First-principles data

VNiAs [Pnma]; r²SCAN; density ρ 7.72 g/cc; energy relative to competing phases -22 meV/atom; cohesive energy E$_{c}$ 4.57 eV/atom; density of states at the Fermi level 0.41 per eV per atom
Ni$_{6}$Sn$_{2}$Sb [I4mm]; r2SCAN+rVV10; density ρ 9.03 g/cc; energy relative to competing phases 115 meV/atom; cohesive energy E$_{c}$ 4.44 eV/atom; density of states at the Fermi level 0.51 per eV per atom
BaGa [R-3m]; r2SCAN+rVV10; density ρ 4.46 g/cc; energy relative to competing phases 18 meV/atom; cohesive energy E$_{c}$ 3.11 eV/atom; density of states at the Fermi level 0.31 per eV per atom
MnSnF$_{6}$ [R$\bar{3}$]; r2SCAN+rVV10; density ρ 4.42 g/cc; energy relative to competing phases -84 meV/atom; cohesive energy E$_{c}$ 4.38 eV/atom [observed: density 3.99 g/cm³ (LiSbF6 type, from X-ray cell)]
Ag$_{2}$HgSiTe$_{3}$S [Cm]; r2SCAN+rVV10; density ρ 6.26 g/cc; energy relative to competing phases 66 meV/atom; cohesive energy E$_{c}$ 2.98 eV/atom
Fe$_{13}$Co$_{2}$ [C2/m]; r²SCAN; density ρ 8.10 g/cc; energy relative to competing phases 7 meV/atom; cohesive energy E$_{c}$ 4.73 eV/atom; density of states at the Fermi level 0.67 per eV per atom
W$_{2}$SeS$_{3}$ [P3m1]; vdW-DF-cx; density ρ 8.21 g/cc; energy relative to competing phases 7 meV/atom
Heusler ScPd$_{2}$Al [Fm$\bar{3}$m]; r²SCAN; density ρ 7.41 g/cc; energy relative to competing phases -34 meV/atom; cohesive energy E$_{c}$ 4.92 eV/atom; density of states at the Fermi level 0.46 per eV per atom